Relaxed structures from a DFT study of an ordered alloy with In on 1 of 4 Ga sites in GaN (P63mc); wurtzite structure, neutral Ga3InN4 cell of symmetry P3m1, In fills whole (0001) planes, in shear on (10-10) along [-12-10]

They can include metastable forms, forms that only their symmetry keeps from distorting, and reference structures, such as a clean host or a free molecule. Many lattices were held, and may come from another functional.

The crystal with its guest (Ga3InN4), relaxed in r2SCAN with the lattice free:
{"group": "Cm", "cell": {"a": 5.665, "b": 3.27, "c": 10.728, "beta": 90.01}, "sites": [["Ga", "2a", 0.1666, 0.5, 0.2598], ["Ga", "2a", 0.1667, 0.5, 0.7384], ["Ga", "2a", 0.3333, 0, 0.499], ["In", "2a", 0.3333, 0, 0.9988], ["N", "2a", 0.1667, 0.5, 0.0803], ["N", "2a", 0.1667, 0.5, 0.5566], ["N", "2a", 0.3333, 0, 0.3172], ["N", "2a", 0.3334, 0, 0.7959]]}

The crystal with its guest (3 Ga, 1 In and 4 N atoms), relaxed in r2SCAN with its shear strain held at 1.4% and its other strains free:
8
Lattice="-1.5951 0 2.8329 3.2694 0 0 -0.0014 10.7274 0" pbc="T T T"
In 1.653 0.013 0.944
N 1.654 2.189 0.944
Ga 1.648 5.374 0.944
N 1.654 7.324 0.944
Ga 0.025 2.807 1.888
N 0.018 4.757 1.889
Ga 0.025 7.94 1.889
N 0.016 9.866 1.889

The crystal with its guest (3 Ga, 1 In and 4 N atoms), relaxed in r2SCAN with its shear strain held at 3.5% and its other strains free:
8
Lattice="-1.5345 0.0003 2.8348 3.2672 0 0 -0.0034 10.7252 0" pbc="T T T"
In 1.68 0.013 0.944
N 1.682 2.189 0.942
Ga 1.666 5.373 0.947
N 1.683 7.323 0.942
Ga 0.061 2.807 1.889
N 0.044 4.756 1.894
Ga 0.061 7.938 1.889
N 0.041 9.864 1.893

The crystal with its guest (3 Ga, 1 In and 4 N atoms), relaxed in r2SCAN with its shear strain held at 7% and its other strains free:
8
Lattice="-1.4305 0.0005 2.8433 3.2576 0 0 -0.0052 10.718 0" pbc="T T T"
In 1.72 0.011 0.943
N 1.726 2.187 0.939
Ga 1.697 5.37 0.948
N 1.727 7.319 0.939
Ga 0.123 2.804 1.896
N 0.092 4.754 1.905
Ga 0.122 7.934 1.896
N 0.081 9.859 1.907

The crystal with its guest (3 Ga, 1 In and 4 N atoms), relaxed in r2SCAN with its shear strain held at 10.5% and its other strains free:
8
Lattice="-1.3235 0.0011 2.8557 3.2417 0 0 -0.0087 10.7062 0" pbc="T T T"
In 1.759 0.009 0.942
N 1.766 2.184 0.933
Ga 1.723 5.364 0.95
N 1.768 7.312 0.934
Ga 0.183 2.802 1.906
N 0.137 4.749 1.923
Ga 0.183 7.926 1.907
N 0.121 9.85 1.929

The crystal with its guest (3 Ga, 1 In and 4 N atoms), relaxed in r2SCAN with its shear strain held at 14% and its other strains free:
8
Lattice="-1.2148 0.002 2.8717 3.2225 0 0 -0.0098 10.6848 0" pbc="T T T"
In 1.795 0.006 0.938
N 1.808 2.18 0.927
N 1.809 7.299 0.923
Ga 1.746 5.354 0.956
Ga 0.247 2.795 1.919
N 0.181 4.741 1.95
Ga 0.246 7.911 1.917
N 0.162 9.833 1.957

The crystal with its guest (3 Ga, 1 In and 4 N atoms), relaxed in r2SCAN with its shear strain held at 17.5% and its other strains free:
8
Lattice="-1.104 0.0005 2.8899 3.1992 0 0 -0.0106 10.66 0" pbc="T T T"
In 1.827 0.002 0.935
N 1.847 2.173 0.917
N 1.848 7.283 0.915
Ga 1.77 5.34 0.959
Ga 0.311 2.787 1.934
Ga 0.309 7.894 1.933
N 0.229 4.729 1.977
N 0.2 9.813 1.99

The crystal with its guest (3 Ga, 1 In and 4 N atoms), relaxed in r2SCAN with its shear strain held at 21% and its other strains free:
8
Lattice="-0.9918 0.001 2.9086 3.1731 0 0 -0.0044 10.6325 0" pbc="T T T"
N 1.889 2.166 0.907
N 1.887 7.266 0.902
In 1.857 10.627 0.93
Ga 1.793 5.327 0.962
Ga 0.374 7.875 1.948
Ga 0.379 2.779 1.951
N 0.277 4.718 2.009
N 0.248 9.792 2.027

The crystal with its guest (3 Ga, 1 In and 4 N atoms), relaxed in r2SCAN with its shear strain held at 24.5% and its other strains free:
8
Lattice="-0.8792 0 2.9268 3.1461 0 0 0.0108 10.5918 0" pbc="T T T"
N 1.932 2.157 0.893
N 1.931 7.241 0.892
In 1.908 10.58 0.92
Ga 1.822 5.305 0.963
Ga 0.447 2.765 1.966
N 0.331 4.7 2.04
Ga 0.442 7.845 1.968
N 0.305 9.76 2.065

The crystal with its guest (3 Ga, 1 In and 4 N atoms), relaxed in r2SCAN with its shear strain held at 31.5% and its other strains free:
8
Lattice="-0.6507 -0.0104 2.9566 3.0856 0 0 0.0509 10.4981 0" pbc="T T T"
N 2.006 2.133 0.858
N 2.024 7.183 0.873
In 2.031 10.464 0.88
Ga 1.9 5.251 0.965
Ga 0.567 2.727 1.994
Ga 0.579 7.769 2.012
N 0.451 4.657 2.103
N 0.424 9.682 2.141

The crystal with its guest (3 Ga, 1 In and 4 N atoms), relaxed in r2SCAN with its shear strain held at 29.75% and its other strains free:
8
Lattice="-0.7081 -0.0081 2.9504 3.1012 0 0 0.0348 10.5245 0" pbc="T T T"
N 1.99 2.139 0.867
N 1.996 7.199 0.876
In 1.99 10.497 0.895
Ga 1.875 5.267 0.966
Ga 0.541 2.737 1.988
Ga 0.539 7.791 1.997
N 0.418 4.668 2.089
N 0.388 9.703 2.123

The crystal with its guest (3 Ga, 1 In and 4 N atoms), relaxed in r2SCAN with its shear strain held at 28% and its other strains free:
8
Lattice="-0.7651 -0.004 2.9431 3.1161 0 0 0.0285 10.5487 0" pbc="T T T"
N 1.971 2.146 0.877
N 1.975 7.214 0.88
In 1.965 10.527 0.905
Ga 1.858 5.281 0.966
Ga 0.51 2.748 1.981
Ga 0.508 7.811 1.985
N 0.389 4.681 2.073
N 0.363 9.725 2.104

The crystal with its guest (3 Ga, 1 In and 4 N atoms), relaxed in PBEsol with its shear strain held at 1.4% and its other strains free:
8
Lattice="-1.5929 0 2.829 3.265 0 0 -0.0021 10.7184 0" pbc="T T T"
In 1.651 0.017 0.943
N 1.652 2.185 0.943
Ga 1.646 5.369 0.943
N 1.651 7.319 0.943
Ga 0.024 2.801 1.886
N 0.017 4.752 1.886
Ga 0.023 7.934 1.886
N 0.015 9.86 1.887

The crystal with its guest (3 Ga, 1 In and 4 N atoms), relaxed in PBEsol with its shear strain held at 3.5% and its other strains free:
8
Lattice="-1.5322 0.0002 2.8312 3.2625 0 0 -0.0038 10.7167 0" pbc="T T T"
In 1.677 0.017 0.942
N 1.68 2.185 0.942
Ga 1.665 5.368 0.944
N 1.68 7.318 0.941
Ga 0.061 2.801 1.888
N 0.044 4.751 1.89
Ga 0.06 7.933 1.888
N 0.039 9.859 1.89

The crystal with its guest (3 Ga, 1 In and 4 N atoms), relaxed in PBEsol with its shear strain held at 7% and its other strains free:
8
Lattice="-1.4285 0.0008 2.8392 3.253 0 0 -0.0086 10.7106 0" pbc="T T T"
In 1.719 0.015 0.942
N 1.723 2.184 0.938
Ga 1.693 5.365 0.946
N 1.724 7.314 0.937
Ga 0.12 2.799 1.894
N 0.089 4.749 1.903
Ga 0.12 7.929 1.893
N 0.078 9.854 1.904

The crystal with its guest (3 Ga, 1 In and 4 N atoms), relaxed in PBEsol with its shear strain held at 10.5% and its other strains free:
8
Lattice="-1.3217 0.0016 2.851 3.2374 0 0 -0.0129 10.6985 0" pbc="T T T"
In 1.757 0.013 0.94
N 1.765 2.181 0.933
Ga 1.718 5.36 0.949
N 1.765 7.307 0.93
Ga 0.182 2.796 1.904
N 0.132 4.744 1.921
Ga 0.18 7.922 1.901
N 0.116 9.845 1.926

The crystal with its guest (3 Ga, 1 In and 4 N atoms), relaxed in PBEsol with its shear strain held at 14% and its other strains free:
8
Lattice="-1.2127 0.0026 2.8668 3.2173 0 0 -0.0165 10.6796 0" pbc="T T T"
In 1.791 0.011 0.938
N 1.805 2.177 0.925
N 1.805 7.296 0.92
Ga 1.741 5.351 0.954
Ga 0.243 2.791 1.917
N 0.177 4.737 1.947
Ga 0.241 7.909 1.912
N 0.153 9.831 1.955

The crystal with its guest (3 Ga, 1 In and 4 N atoms), relaxed in PBEsol with its shear strain held at 17.5% and its other strains free:
8
Lattice="-1.1018 0.0033 2.885 3.1936 0 0 -0.0162 10.6569 0" pbc="T T T"
In 1.824 0.007 0.934
N 1.845 2.171 0.916
N 1.846 7.282 0.909
Ga 1.764 5.339 0.959
Ga 0.307 2.785 1.931
Ga 0.305 7.894 1.925
N 0.222 4.728 1.977
N 0.194 9.813 1.989

The crystal with its guest (3 Ga, 1 In and 4 N atoms), relaxed in PBEsol with its shear strain held at 21% and its other strains free:
8
Lattice="-0.9896 0.0031 2.9028 3.1671 0 0 -0.0123 10.6269 0" pbc="T T T"
In 1.858 0.001 0.928
N 1.884 2.164 0.904
N 1.885 7.263 0.898
Ga 1.788 5.324 0.962
Ga 0.371 2.776 1.946
Ga 0.368 7.873 1.941
N 0.27 4.715 2.007
N 0.239 9.789 2.025

The crystal with its guest (3 Ga, 1 In and 4 N atoms), relaxed in PBEsol with its shear strain held at 24.5% and its other strains free:
8
Lattice="-0.8763 0.0016 2.9206 3.1385 0 0 -0.0038 10.5899 0" pbc="T T T"
N 1.924 2.156 0.89
N 1.925 7.24 0.886
In 1.889 10.584 0.919
Ga 1.815 5.304 0.964
Ga 0.436 2.764 1.962
N 0.32 4.699 2.04
Ga 0.433 7.845 1.96
N 0.288 9.759 2.063

The crystal with its guest (3 Ga, 1 In and 4 N atoms), relaxed in PBEsol with its shear strain held at 28% and its other strains free:
8
Lattice="-0.7625 -0.002 2.9366 3.1088 0 0 0.0108 10.5476 0" pbc="T T T"
N 1.965 2.146 0.873
N 1.968 7.213 0.874
In 1.941 10.533 0.903
Ga 1.846 5.28 0.965
Ga 0.5 2.748 1.978
Ga 0.499 7.811 1.98
N 0.375 4.68 2.072
N 0.343 9.724 2.1

The crystal with its guest (3 Ga, 1 In and 4 N atoms), relaxed in PBEsol with its shear strain held at 31.5% and its other strains free:
8
Lattice="-0.648 -0.0077 2.9499 3.078 0 0 0.0372 10.4992 0" pbc="T T T"
N 2.008 2.134 0.856
N 2.013 7.183 0.864
In 2.012 10.473 0.88
Ga 1.888 5.252 0.96
Ga 0.565 2.728 1.995
Ga 0.565 7.771 2.005
N 0.437 4.658 2.102
N 0.409 9.684 2.137

The crystal with its guest (3 Ga, 1 In and 4 N atoms), relaxed in PBEsol with its shear strain held at 29.75% and its other strains free:
8
Lattice="-0.7053 -0.0038 2.944 3.0936 0 0 0.0263 10.5242 0" pbc="T T T"
N 1.987 2.141 0.865
N 1.993 7.199 0.869
In 1.978 10.504 0.894
Ga 1.867 5.267 0.962
Ga 0.533 2.739 1.986
Ga 0.535 7.793 1.993
N 0.406 4.67 2.087
N 0.379 9.705 2.12

The crystal with its guest (3 Ga, 1 In and 4 N atoms), relaxed in PBEsol with its shear strain held at 26.44% and its other strains free:
8
Lattice="-0.8132 -0.0001 2.9299 3.122 0 0 0.004 10.5676 0" pbc="T T T"
N 1.947 2.151 0.88
N 1.949 7.226 0.879
In 1.917 10.557 0.91
Ga 1.832 5.292 0.965
Ga 0.471 2.755 1.971
Ga 0.469 7.827 1.971
N 0.35 4.689 2.058
N 0.319 9.741 2.084

The crystal with its guest (3 Ga, 1 In and 4 N atoms), relaxed in RPBE with its shear strain held at 1.4% and its other strains free:
8
Lattice="-1.6252 0 2.8863 3.3312 0 0 0.0001 10.9127 0" pbc="T T T"
In 1.684 0.009 0.962
N 1.686 2.223 0.962
Ga 1.679 5.467 0.962
N 1.686 7.454 0.962
Ga 0.027 2.851 1.924
N 0.019 4.838 1.925
Ga 0.026 8.081 1.924
N 0.017 10.044 1.925

The crystal with its guest (3 Ga, 1 In and 4 N atoms), relaxed in RPBE with its shear strain held at 3.5% and its other strains free:
8
Lattice="-1.5634 0.0001 2.8885 3.3288 0 0 0.0004 10.9107 0" pbc="T T T"
In 1.709 0.009 0.962
N 1.716 2.222 0.96
Ga 1.699 5.466 0.963
N 1.715 7.453 0.961
Ga 0.066 2.85 1.925
N 0.048 4.837 1.928
Ga 0.065 8.08 1.926
N 0.044 10.042 1.929

The crystal with its guest (3 Ga, 1 In and 4 N atoms), relaxed in RPBE with its shear strain held at 7% and its other strains free:
8
Lattice="-1.4577 0.0003 2.8963 3.3194 0 0 -0.0003 10.9043 0" pbc="T T T"
In 1.75 0.008 0.961
N 1.761 2.221 0.957
Ga 1.728 5.463 0.966
N 1.761 7.448 0.957
Ga 0.131 2.849 1.931
N 0.097 4.835 1.94
Ga 0.13 8.076 1.931
N 0.087 10.037 1.942

The crystal with its guest (3 Ga, 1 In and 4 N atoms), relaxed in RPBE with its shear strain held at 10.5% and its other strains free:
8
Lattice="-1.3495 0.0004 2.9092 3.3049 0 0 0.0009 10.8928 0" pbc="T T T"
In 1.788 0.006 0.961
N 1.805 2.217 0.952
Ga 1.756 5.458 0.969
N 1.806 7.441 0.951
Ga 0.198 2.846 1.941
Ga 0.196 8.068 1.94
N 0.146 4.829 1.959
N 0.131 10.028 1.964

The crystal with its guest (3 Ga, 1 In and 4 N atoms), relaxed in RPBE with its shear strain held at 14% and its other strains free:
8
Lattice="-1.2394 0.0007 2.9255 3.2868 0 0 0.0027 10.8771 0" pbc="T T T"
N 1.847 2.213 0.944
N 1.849 7.431 0.943
In 1.824 0.003 0.959
Ga 1.782 5.45 0.974
Ga 0.263 2.841 1.953
N 0.195 4.822 1.984
Ga 0.263 8.058 1.952
N 0.176 10.016 1.993

The crystal with its guest (3 Ga, 1 In and 4 N atoms), relaxed in RPBE with its shear strain held at 17.5% and its other strains free:
8
Lattice="-1.127 0.0002 2.944 3.264 0 0 0.0061 10.8578 0" pbc="T T T"
N 1.888 2.207 0.934
N 1.891 7.419 0.933
In 1.857 -0.001 0.957
Ga 1.806 5.441 0.98
Ga 0.332 2.836 1.967
N 0.245 4.813 2.013
Ga 0.331 8.046 1.966
N 0.221 10.001 2.026

The crystal with its guest (3 Ga, 1 In and 4 N atoms), relaxed in RPBE with its shear strain held at 21% and its other strains free:
8
Lattice="-1.0136 -0.0007 2.9633 3.2391 0 0 0.0139 10.8302 0" pbc="T T T"
N 1.931 2.199 0.923
N 1.934 7.401 0.923
Ga 1.833 5.427 0.985
In 1.903 10.825 0.952
Ga 0.401 2.827 1.981
N 0.297 4.8 2.045
Ga 0.4 8.026 1.982
N 0.27 9.978 2.063

The crystal with its guest (3 Ga, 1 In and 4 N atoms), relaxed in RPBE with its shear strain held at 24.5% and its other strains free:
8
Lattice="-0.8992 -0.003 2.9818 3.2124 0 0 0.0278 10.8003 0" pbc="T T T"
N 1.973 2.19 0.909
N 1.978 7.381 0.912
In 1.952 10.789 0.945
Ga 1.863 5.412 0.988
Ga 0.47 2.817 1.996
Ga 0.47 8.005 2
N 0.353 4.786 2.076
N 0.326 9.953 2.101

The crystal with its guest (3 Ga, 1 In and 4 N atoms), relaxed in RPBE with its shear strain held at 31.5% and its other strains free:
8
Lattice="-0.6683 -0.0119 3.014 3.1546 0 0 0.0654 10.7238 0" pbc="T T T"
N 2.056 2.168 0.876
N 2.066 7.332 0.893
In 2.07 10.694 0.913
Ga 1.932 5.369 0.989
Ga 0.605 2.787 2.026
Ga 0.609 7.945 2.045
N 0.47 4.748 2.137
N 0.449 9.89 2.177

The crystal with its guest (3 Ga, 1 In and 4 N atoms), relaxed in RPBE with its shear strain held at 28% and its other strains free:
8
Lattice="-0.7838 -0.0065 2.9993 3.1834 0 0 0.044 10.7634 0" pbc="T T T"
N 2.014 2.179 0.893
N 2.021 7.357 0.902
In 2.005 10.744 0.933
Ga 1.894 5.392 0.99
Ga 0.539 2.803 2.011
Ga 0.54 7.977 2.02
N 0.41 4.768 2.108
N 0.385 9.923 2.14
